First-principles data

Q: What does DD-PBE0 on HSE06 geometries give for the Ta_Hf–Y_Hf pair in ferroelectric orthorhombic HfO2 (charge +1, spin 1/2, about C1 symmetry, nucleus: O with 3 Hf at 2.05 to 2.28 Å, 2.38 Å from the atom with the most spin) (remark: the electron may be partly the host's own)?
A: The isotropic part of the ¹⁷O hyperfine tensor is -33.3 MHz, the ¹⁷O anisotropic hfi parameter (A∥ − a)/2 is -43.8 MHz, the CQ(¹⁷O) is -4.35 MHz and the integrated spin magnetization in the atom's Voronoi volume is 0.267 electrons.

Q: What does HSE06 give for the Se_O defect in corundum (Al2O3) (charge +1, spin 1/2, about C2 symmetry, nucleus: O with 4 Al at 1.83 to 2.11 Å, 2.77 Å from the atom with the most spin, mean of 2 alike) (remark: this charge is never the stable one)?
A: The isotropic part of the ¹⁷O hyperfine tensor is -5.86 MHz, the ¹⁷O anisotropic hfi parameter (A∥ − a)/2 is -2.65 MHz, the CQ(¹⁷O) is 2.46 MHz, the quadrupolar asymmetry parameter ηQ is 0.68, the integrated spin magnetization in the atom's Voronoi volume is 0.014 electrons and the PAW-sphere s spin population of the atom is 0.001 electrons.

Q: What does DD-PBE0 on HSE06 geometries give for the Ga_Si–Cu_i pair in quartz (O2Si) (space group P3221) (charge -1, spin 1/2, about C1 symmetry, nucleus: O with 2 Si at 1.60 to 1.64 Å, 3.24 Å from the atom with the most spin) (remark: this charge is never the stable one)?
A: The isotropic part of the ¹⁷O hyperfine tensor is -27.9 MHz, the ¹⁷O anisotropic hfi parameter (A∥ − a)/2 is -5.41 MHz, the CQ(¹⁷O) is -5.32 MHz and the integrated spin magnetization in the atom's Voronoi volume is 0.039 electrons.

Task: estimate the DD-PBE0 on HSE06 geometries result for the Co_Zr defect in baddeleyite (O2Zr) (charge +1, spin 2, about C1 symmetry, nucleus: O with 1 Co at 2.02 Å and 3 Zr at 2.17 to 2.51 Å, 2.02 Å from the atom with the most spin) (remark: a lower, rearranged state exists; the ground state is unsure).
Answer: isotropic part of the ¹⁷O hyperfine tensor -4.30 MHz, ¹⁷O anisotropic hfi parameter (A∥ − a)/2 -1.69 MHz, CQ(¹⁷O) -4.80 MHz and integrated spin magnetization in the atom's Voronoi volume -0.008 electrons

Q: What does PBEsol on HSE06 geometries give for the C_O–Y_Hf pair in ordered Hf0.5Zr0.5O2 (space group Pc) (polar orthorhombic phase, Hf and Zr in alternate (001) planes, charge 0, spin 1/2, on the O site with 2 Hf and 2 Zr at a mean 2.19 Å, about C1 symmetry, nucleus: O with 1 C at 1.43 Å, 2 Zr at 2.17 to 2.22 Å and 2 Hf at 2.58 to 2.73 Å, 1.43 Å from the atom with the most spin) (remark: this charge is never the stable one)?
A: The isotropic part of the ¹⁷O hyperfine tensor is -4.54 MHz, the ¹⁷O anisotropic hfi parameter (A∥ − a)/2 is -18.4 MHz, the CQ(¹⁷O) is -7.04 MHz and the integrated spin magnetization in the atom's Voronoi volume is 0.112 electrons.

Task: estimate the r2SCAN on HSE06 geometries result for Cu on Zn's site next to S on O's site in wurtzite ZnO (space group P63mc) (charge +2, spin 1/2, about C1 symmetry, nucleus: O with 4 Zn at 1.94 to 1.99 Å, 5.43 Å from the atom with the most spin) (remark: in a test radical the isotropic part was over 25% off the all-electron value).
Answer: isotropic part of the ¹⁷O hyperfine tensor -8.09 MHz and ¹⁷O anisotropic hfi parameter (A∥ − a)/2 -2.88 MHz

Task: estimate the r2SCAN on HSE06 geometries result for the Rh_Ge defect in rutile GeO2 (charge 0, spin 1/2, about D2h symmetry, nucleus: O with 3 Ge at 1.88 to 1.91 Å, 3.93 Å from the atom with the most spin, mean of 8 alike) (remark: in a test radical the isotropic part was over 25% off the all-electron value).
Answer: isotropic part of the ¹⁷O hyperfine tensor -0.80 MHz and ¹⁷O anisotropic hfi parameter (A∥ − a)/2 -0.73 MHz

Task: estimate the DD-PBE0 on HSE06 geometries result for the Li_Ga–Sn_Ga pair in beta-Ga2O3 (space group C2/m) (charge 0, spin 1/2, on the Ga site with 6 O at a mean 2.00 Å and the Ga site with 6 O at a mean 2.00 Å, about C1 symmetry, nucleus: O with 3 Ga at 1.84 to 1.96 Å, 2.98 Å from the atom with the most spin).
Answer: isotropic part of the ¹⁷O hyperfine tensor -6.09 MHz, ¹⁷O anisotropic hfi parameter (A∥ − a)/2 -4.67 MHz, CQ(¹⁷O) 4.71 MHz and integrated spin magnetization in the atom's Voronoi volume 0.024 electrons